r2SCAN+rVV10 predicts that lithium carbodiimide (space group I4/mmm) has a shear elastic modulus of 14 GPa and an elastic modulus of 39 GPa.